DFT results

| formula | system | theory | remark | result |
|---|---|---|---|---|
| non-crystalline In-Ga oxide of metal composition In:Ga = 2:1 | O atom (bonded to 2 In and 1 Ga at 1.81 to 2.12 Å), pristine, quenched model 7 | r²SCAN with semicore states | such values missed their lab check; a learned potential made the glass | ¹⁷O C_Q 5.38 MHz |
| amorphous InGaZnO4 of low density (4.75 g/cm³) | O atom (neighbours Ga at 1.88 Å (which has 4 O), In at 2.10 Å (5 O), In at 2.14 Å (5 O); 3.61 Å from the defect) at an O vacancy holding one H (charge -1; as H on metal; the missing O was bonded to 2 In, 1 Ga and 1 Zn; nearest metals In at 1.7 Å, Ga at 2.0 Å, In at 2.4 Å, Zn at 2.7 Å and Zn at 3.4 Å) | HSE06 on r²SCAN geometries | such values missed their lab check; a learned potential made the glass; it may ionize in a larger cell; metals trap two of the electrons, and in HSE06 such forms are almost never as stable as charge +1 | ¹⁷O C_Q 5.51 MHz; quadrupolar asymmetry parameter ηQ 0.64 |
| non-crystalline In-Ga oxide of metal composition In:Ga = 1:5 | O atom (bonded to 1 In and 2 Ga; 2.62 Å from the defect) at interstitial H (charge -1; as a hydroxyl; nearest metals Ga at 2.6 Å, Ga at 2.6 Å, Ga at 2.7 Å, Ga at 2.8 Å and Ga at 3.0 Å) | HSE06 on r²SCAN geometries | such values missed their lab check; a learned potential made the glass; metals trap two of the electrons, and in HSE06 such forms are almost never as stable as charge +1; includes a lasting rearrangement of the glass; the sign means little, as η is near 1 | ¹⁷O C_Q 5.30 MHz |
| amorphous indium gallium zinc oxide with an atomic ratio of In:Ga:Zn = 3:2:1 | O atom (bonded to 2 In and 1 Ga; 3.22 Å from the defect) at interstitial H (charge -1; as H on metal; nearest metals In at 1.8 Å, In at 2.2 Å, Ga at 3.0 Å, Zn at 3.6 Å and In at 3.7 Å) | HSE06 on r²SCAN geometries | such values missed their lab check; a learned potential made the glass; usually not the lowest form at this charge; includes a lasting rearrangement of the glass | ¹⁷O C_Q 5.52 MHz |
| non-crystalline Ga-Zn oxide of metal composition Ga:Zn = 1:1 | O atom (bonded to 2 Ga and 1 Zn; 3.10 Å from the defect) (the lower in coupling of 2 such) at an O vacancy (charge 0; the missing O was bonded to 1 Ga and 3 Zn; nearest metals Zn at 1.4 Å, Zn at 1.8 Å, Zn at 2.1 Å, Ga at 2.2 Å and Ga at 3.5 Å) | LAK on r²SCAN geometries | such values missed their lab check; a learned potential made the glass; the sign means little, as η is near 1 | ¹⁷O C_Q 4.97 MHz |
| non-crystalline Ga-Zn oxide of metal composition Ga:Zn = 2:1 | O atom (bonded to 1 Ga and 3 Zn; 2.68 Å from the defect) at an O vacancy holding one H (charge -1; as H on metal; the missing O was bonded to 2 Ga and 2 Zn; nearest metals Ga at 1.8 Å, Zn at 2.1 Å, Zn at 2.1 Å, Ga at 2.4 Å and Ga at 3.3 Å) | LAK on r²SCAN geometries | such values missed their lab check; a learned potential made the glass; metals trap two of the electrons; includes a lasting rearrangement of the glass | ¹⁷O C_Q 3.63 MHz |
| amorphous indium gallium zinc oxide with an atomic ratio of In:Ga:Zn = 2:3:1 | O atom (bonded to 2 Ga and 1 Zn; to 2 Ga and 2 Zn without the defect; 2.36 Å from the defect) at an O vacancy (charge 0; the missing O was bonded to 1 In and 2 Ga; nearest metals In at 1.3 Å, Ga at 1.8 Å, Ga at 2.4 Å, In at 3.3 Å and Zn at 3.5 Å) | HSE06 on r²SCAN geometries | such values missed their lab check; a learned potential made the glass | ¹⁷O C_Q 4.98 MHz |
| non-crystalline In-Zn oxide of metal composition In:Zn = 2:1 | O atom (bonded to 3 In and 1 Zn; to 2 In and 1 Zn without the defect; 2.82 Å from the defect) at interstitial H (charge +1; as a hydroxyl; nearest metals In at 2.5 Å, In at 2.6 Å, Zn at 2.7 Å, In at 2.8 Å and Zn at 2.9 Å) | LAK on r²SCAN geometries | such values missed their lab check; a learned potential made the glass | ¹⁷O C_Q 1.55 MHz |
| amorphous indium gallium zinc oxide with an atomic ratio of In:Ga:Zn = 5:1:6 | O atom (bonded to 1 In and 2 Zn; to 1 In and 3 Zn without the defect; 2.59 Å from the defect) at an O vacancy holding two H (charge 0; as one H on metal and a hydroxyl; the missing O was bonded to 2 In and 1 Ga; nearest metals Ga at 1.9 Å, In at 2.3 Å, In at 2.5 Å, Zn at 3.2 Å and Zn at 3.8 Å) | LAK on r²SCAN geometries | such values missed their lab check; a learned potential made the glass; it may ionize in a larger cell; the sign means little, as η is near 1 | ¹⁷O C_Q -3.72 MHz |
| non-crystalline In-Zn oxide of metal composition In:Zn = 1:2 | O atom (bonded to 1 In and 3 Zn; 3.70 Å from the defect) at interstitial H (charge -1; as a hydroxyl; nearest metals Zn at 2.5 Å, Zn at 2.7 Å, In at 2.8 Å, Zn at 2.8 Å and In at 3.1 Å) | HSE06 on r²SCAN geometries | such values missed their lab check; a learned potential made the glass; it may ionize in a larger cell; metals trap two of the electrons, and in HSE06 such forms are almost never as stable as charge +1; includes a lasting rearrangement of the glass; the sign means little, as η is near 1 | ¹⁷O C_Q -2.94 MHz |
| amorphous Ga₂O₃ | O atom (bonded to 3 Ga; 3.81 Å from the defect) at an O vacancy (charge +2; the missing O was bonded to 3 Ga; nearest metals Ga at 1.6 Å, Ga at 2.0 Å, Ga at 2.1 Å, Ga at 3.6 Å and Ga at 3.6 Å) | LAK on r²SCAN geometries | such values missed their lab check; a learned potential made the glass; includes a lasting rearrangement of the glass | ¹⁷O C_Q 6.34 MHz |
| amorphous indium gallium zinc oxide with an atomic ratio of In:Ga:Zn = 2:1:2 | O atom (bonded to 1 In and 2 Zn at 1.94 to 2.08 Å), pristine, quenched model 7 | r²SCAN with semicore states | such values missed their lab check; a learned potential made the glass | ¹⁷O C_Q -2.93 MHz |
| amorphous indium gallium zinc oxide with an atomic ratio of In:Ga:Zn = 3:1:1 | O atom (bonded to 1 In and 2 Ga; 2.78 Å from the defect) at interstitial H (charge +1; as a hydroxyl; nearest metals In at 2.6 Å, Ga at 2.7 Å, In at 2.7 Å, In at 2.9 Å and In at 3.0 Å) | HSE06 on r²SCAN geometries | such values missed their lab check; a learned potential made the glass | ¹⁷O C_Q 3.04 MHz |
| non-crystalline In-Zn oxide of metal composition In:Zn = 1:3 | O atom (bonded to 1 In and 3 Zn at 1.98 to 2.33 Å), pristine, quenched model 5 | LAK on r²SCAN geometries | such values missed their lab check; a learned potential made the glass | ¹⁷O C_Q 2.57 MHz |
| amorphous indium gallium zinc oxide with an atomic ratio of In:Ga:Zn = 1:1:2 | O atom (bonded to 1 In and 1 Ga; to 2 In and 1 Ga without the defect; 1.67 Å from the defect) at interstitial H (charge -1; as a hydroxyl; nearest metals Ga at 2.3 Å, Zn at 2.4 Å, In at 3.0 Å, Ga at 3.1 Å and In at 3.1 Å) | r2SCAN meta-GGA | such values missed their lab check; a learned potential made the glass; it may ionize in a larger cell; metals trap two of the electrons, and in HSE06 such forms are almost never as stable as charge +1 | ¹⁷O C_Q 4.46 MHz; quadrupolar asymmetry parameter ηQ 0.74 |
| non-crystalline In-Zn oxide of metal composition In:Zn = 5:1 | O atom (bonded to 2 In and 1 Zn at 1.93 to 2.10 Å), pristine, quenched model 7 | LAK on r²SCAN geometries | such values missed their lab check; a learned potential made the glass | ¹⁷O C_Q 4.27 MHz |
| non-crystalline Ga-Zn oxide of metal composition Ga:Zn = 1:5 | O atom (bonded to 4 Zn; 2.92 Å from the defect) at interstitial H (charge -1; as a hydroxyl; nearest metals Zn at 2.3 Å, Zn at 2.4 Å, Zn at 2.6 Å, Ga at 2.6 Å and Zn at 2.6 Å) | LAK on r²SCAN geometries | such values missed their lab check; a learned potential made the glass; metals trap two of the electrons, and in HSE06 such forms are almost never as stable as charge +1; includes a lasting rearrangement of the glass | ¹⁷O C_Q -1.41 MHz |
| amorphous Ga-Zn oxide (Ga:Zn = 5:1) | O atom (bonded to 3 Ga and 1 Zn; 2.90 Å from the defect) at an O vacancy holding two H (charge +2; as one H on metal and a hydroxyl; the missing O was bonded to 3 Ga; nearest metals Ga at 1.9 Å, Ga at 2.0 Å, Ga at 2.1 Å, Zn at 3.0 Å and Ga at 3.1 Å) | r2SCAN meta-GGA | such values missed their lab check; a learned potential made the glass | ¹⁷O C_Q 4.80 MHz; quadrupolar asymmetry parameter ηQ 0.07 |
| non-crystalline In-Ga oxide of metal composition In:Ga = 1:1 | O atom (bonded to 3 In and 1 Ga; 3.51 Å from the defect) at an O vacancy holding two H (charge +2; as one H on metal and a hydroxyl; the missing O was bonded to 3 Ga; nearest metals Ga at 1.9 Å, Ga at 2.0 Å, Ga at 2.4 Å, In at 3.3 Å and Ga at 3.3 Å) | HSE06 on r²SCAN geometries | such values missed their lab check; a learned potential made the glass; the sign means little, as η is near 1 | ¹⁷O C_Q 1.44 MHz |
| amorphous indium gallium zinc oxide with an atomic ratio of In:Ga:Zn = 1:4:1 | O atom (bonded to 2 Ga and 1 Zn at 1.80 to 1.94 Å), pristine, quenched model 6 | LAK on r²SCAN geometries | such values missed their lab check; a learned potential made the glass | ¹⁷O C_Q 3.91 MHz |
| amorphous indium gallium zinc oxide with an atomic ratio of In:Ga:Zn = 1:2:1 | O atom (bonded to 2 In, 1 Ga and 1 Zn; 2.97 Å from the defect) at interstitial H (charge -1; as a hydroxyl; nearest metals Ga at 2.5 Å, In at 2.7 Å, In at 3.0 Å, Ga at 3.1 Å and Zn at 3.1 Å) | LAK on r²SCAN geometries | such values missed their lab check; a learned potential made the glass; it may ionize in a larger cell; metals trap two of the electrons, and in HSE06 such forms are almost never as stable as charge +1 | ¹⁷O C_Q 2.35 MHz |
| non-crystalline In-Ga oxide of metal composition In:Ga = 1:2 | O atom (bonded to 1 In and 2 Ga at 1.85 to 2.21 Å), pristine, quenched model 8 | r²SCAN with semicore states | such values missed their lab check; a learned potential made the glass | ¹⁷O C_Q 4.91 MHz |
| amorphous indium gallium zinc oxide with an atomic ratio of In:Ga:Zn = 1:3:6 | O atom (bonded to 1 In, 1 Ga and 1 Zn at 1.84 to 2.10 Å), pristine, quenched model 7 | r²SCAN with semicore states | such values missed their lab check; a learned potential made the glass | ¹⁷O C_Q 4.74 MHz |
| amorphous indium gallium zinc oxide with an atomic ratio of In:Ga:Zn = 2:1:3 | O atom (bonded to 4 Zn; 3.45 Å from the defect) at an O vacancy (charge +2; the missing O was bonded to 2 In and 2 Zn; nearest metals In at 2.3 Å, In at 2.6 Å, Zn at 2.7 Å, Zn at 3.0 Å and Zn at 3.1 Å) | LAK on r²SCAN geometries | such values missed their lab check; a learned potential made the glass | ¹⁷O C_Q 2.34 MHz |